First-principles data

diamond-cubic germanium (space group Fd-3m), Ru(Ge), at the measured lattice, charge -1, spin 1/2, about C3v symmetry, nucleus: Ge with 4 Ge at 2.44 to 2.45 Å, 6.1 Å from the atom with the most spin, mean of 3 alike / PBEsol on HSE06 geometries (remark: sensitive to the k-mesh) / net unpaired spin inside the atomic Voronoi polyhedron 0.013 electrons
zinc-blende GaP (space group F-43m), Pd on Ga's site, charge 0, spin 3/2, about Td symmetry, nucleus: P with 1 Pd at 2.36 Å and 3 Ga at 2.36 Å, 2.36 Å from the atom with the most spin, mean of 4 alike / r²SCAN on HSE06 geometries (remark: the ground state is unsure; the isotropic part lacks core polarization) / isotropic ³¹P hyperfine coupling constant 94.6 MHz / axial hyperfine parameter b of phosphorus-31 (with A∥ = a + 2b) 28.3 MHz
Co(acac)2 + SiHCl3 → Co(SiCl3)(acac) + Hacac (gas-phase silylation), Hacac: acetylacetone (enol), acac: acetylacetonate / transition-state theory with Eckart tunneling on r²SCAN-D4//ωB97X-D3(BJ) (remark: not checked against measurements) / log₁₀ of the rate coefficient in cm³ molecule⁻¹ s⁻¹ at 100 °C in the high-pressure limit -30.0 / log₁₀ of the rate coefficient in cm³ molecule⁻¹ s⁻¹ at 200 °C in the high-pressure limit -26.8 / log₁₀ of the rate coefficient in cm³ molecule⁻¹ s⁻¹ at 300 °C in the high-pressure limit -24.7 / log₁₀ of the rate coefficient in cm³ molecule⁻¹ s⁻¹ at 400 °C in the high-pressure limit -23.2
aqueous AlCl2(H2O)-AsH2 + HCl reaction (Al–As cleavage, AlAs cluster model), reactants plus 3 explicit H2O, preformed etchant complex conc. 1 M, incoming group attaches to the metal first / LC-ωPBE-D3(BJ)/SMD//B3LYP-D4 (remark: this method missed its lab check; the change with temperature is unreliable; the metal has fewer neighbors than in many solids, so may react far more easily than its film; the metal may hold too few waters; ωB97M-V's barriers on metals are below measured ones) / log10 of the per-bond transition state theory rate in s⁻¹ at 80 °C with 1 M preformed etchant complex 5.8
dissociation of adsorbed HCl into adsorbed Cl and H on the Si-terminated NbSi2(10-12) surface precovered with 3.9 SiCl per nm², slab area 1.53 × 10⁻¹⁴ cm² per cell / RPBE//rev-vdW-DF2 (remark: the clean surface's value is doubtful) / transition-state energy relative to that on the clean surface, both referenced to the gas phase 0.38 eV
wurtzite AlN (space group P63mc), Ag on Al's site, charge +1, 3 unpaired electrons, no free-carrier scattering, 1e20 defects/cm³, averaged over directions / r²SCAN + T-matrix and Boltzmann transport (remark: this method missed its lab check on dopants that give free carriers; the defect's scattering is probably a little low; leaves out scattering by the defect's spin or reorientation) / κ_L at 200 K 161 W/m·K / κ_L at 400 K 99.0 W/m·K / κ_L at 600 K 73.0 W/m·K
Ir(EtCp)(chd) adsorbed on Ir(211) precovered with 5.5 H per nm², 1.82 nm² cell, chd: 1,3-cyclohexadiene / r²SCAN+rVV10//rev-vdW-DF2 (remark: the same calculation in rev-vdW-DF2 missed its lab check on clean surfaces; an adsorbate's ring lies on the surface, and has nearly left its metal) / adsorption energy ΔE_ads (exothermic negative) -4.27 eV / change in adsorbate binding energy from the clean surface (positive = weakened, negative = strengthened) 1.42 eV
Rh substituting for one Co atom at a depth of 3.8 Å in Co/Si-terminated CoSi2(110) / r²SCAN+rVV10 on rescaled rev-vdW-DF2 geometries (remark: the same calculation in rev-vdW-DF2 missed its lab check on pure metals) / reaction energy for substituting Rh for Co, consuming solid Rh and forming ferromagnetic solid Co -0.17 eV
aqueous-phase [Mo(C6H4O2)(OH)2(H2O)2], distorted octahedral, triplet, ligand bound by 2 phenolic O; ligand, in any protonation state: catecholate / B3LYP-D4/C-PCM with no outer waters / bond distance d(O–H) for the H with the most positive atomic charge 0.973 Å / ZPE 426.6 kJ mol⁻¹ / CN of Mo 6
β-Si3N4 (0001) surface with NH2 and NH densities of 6.0 and 6.0 nm⁻², respectively, reaction N-H* + Cu(acac)2 → N-Cu(acac)* + Hacac (first ligand exchange), slab model with a 1.50 nm² lateral cell / r²SCAN+rVV10 (remark: the saddle covers only a later part of the step) / zero-point energy correction to the activation energy from the adsorbed state -0.03 eV / zero-point energy correction to the transition-state energy relative to the separated reactants -0.03 eV
sublimation 1/2 Cd2(C12H28NP2Se2)2(Me)2(s) → CdC13H31NP2Se2(g) (C12H28NP2Se2 has SMILES CC(C)P(=[Se])(N=P([Se-])(C(C)C)C(C)C)C(C)C), molecular crystal, space group P-1, Z = 1 in the primitive cell / rev-vdW-DF2 (remark: this method missed its lab check on differences between like compounds; probably too high, as the crystal has no thermal expansion or disorder) / entropy of sublimation at 298 K and 1 bar 252 J/(mol K)
[Ge(H2O)4]²⁺ + C3H2O4²⁻ = [Ge(C3H2O4)(H2O)] + 3 H2O (aqueous), ligand, in any protonation state: malonate / ωB97M-V/SMD//B3LYP-D4 with no outer waters (remark: this method missed its lab check; the method's mean absolute error on like measurements is 9.3 log units) / base-10 logarithm of the binding constant K at 25 °C 28.3 / ΔG° of reaction at 25 °C -161.7 kJ mol⁻¹
zinc-blende gallium antimonide, V(Ga), charge -3, atom: Sb with 3 Ga at 2.63 to 2.64 Å, 2.3 Å from the defect / PBEsol ΔSCF on r²SCAN geometries (remark: such values missed their lab check, which had only other elements; one k-point can split like atoms by about 0.3 eV) / ΔBE(Sb 3d) vs. defect-free bulk -0.97 eV
hydroxylated α-Al2O3(0001), with 15.3 bridging OH per nm², band of the O-H stretch of hydrogen-bonded OH bonded to two Al (the higher in wavenumber of 2 such; one mode per cell) at the reacting site after the step O-H* + O-HfCl3* → (O)2HfCl2* + HCl (earlier: HfCl4 binds at O-H and loses Cl as HCl), 1.4 nm² cell / PBEsol (remark: not checked against measurements; the product may have lower forms; rough, from few k-points) / sum of the two in-plane components of the infrared intensity per cell 680 km/mol
stack of HfO2 (monoclinic, (010) orientation) between TiN(001) electrodes with its oxygen content raised by 7.5 atoms/nm², Hf atom (bonded to 6 O at 2.06 to 2.19 Å; 2.5 Å from the defect's centre; 3.0 Å into the monoclinic HfO2(010) from the electrode's outer plane) at C on O's site (1.0 Å outside the electrode's outer plane) in a stack / PBEsol ΔSCF on r²SCAN geometries (remark: atoms' shifts narrowly missed their lab check; one small model of the interface; includes a wider rearrangement of the stack; atoms move off their sites; the shift's zero is unsure by a few tenths of an eV; the frozen core made Hf's shifts 21% too large in test molecules) / Hf 4f core-level shift relative to the mean binding energy 3 to 5.5 Å from the metal in defect-free monoclinic HfO2(010) -0.12 eV / Hf 4f ΔBE, initial-state part (ref. mean line 3–5.5 Å from the metal in defect-free m-HfO2(010)) 0.23 eV / final-state (screening) component of the Hf 4f binding-energy shift with respect to the mean peak position 3–5.5 Å from the metal in monoclinic HfO2(010) without the defect -0.35 eV
P on Si's site with added H near the interface of HfO2/SiO2 on Si(001), depth 7.2 Å in the Si, upper (001) face against SiO2, interface 1 / HISS (remark: one site in one model; shallow levels aren't counted; the passivant doesn't stay bonded at the defect) / equilibrium trap charge state with E_F at E_v of Si 2 e / stable charge state with the Fermi level at the conduction band minimum of Si 0.00 e